Calculated properties

Task: estimate the r²SCAN+rVV10 result for a (001) slab of tetragonal Tl5Te2Cl in I4/mcm (top layer half a layer of Cl, then 2 Tl).
Answer: tensile surface stress averaged over directions 0.1 N/m